Computed values

transition-state theory on HSE06-D3(BJ)//r2SCAN+rVV10 predicts that the reaction O-SiH3* + MeNH2 → O-SiH2(NHMe)* + H2 (co-reactant's ligand exchange; following O-H* + SiH3(NiPr2) → O-SiH3* + HNiPr2; the grafted Si is bonded to one O of the surface) on α-cristobalite SiO2(101) at a hydroxyl coverage of 4.9 nm⁻² (one OH per silanol Si) (1.63 nm² surface cell) (remark: r2SCAN+rVV10 missed its lab check on barriers; a higher saddle may lie on the way) has a log10 surface reaction rate constant (s⁻¹, from the adsorbed state, 300 °C) of -0.5 and a log10 surface reaction rate constant (s⁻¹, from the adsorbed state, 400 °C) of 1.1.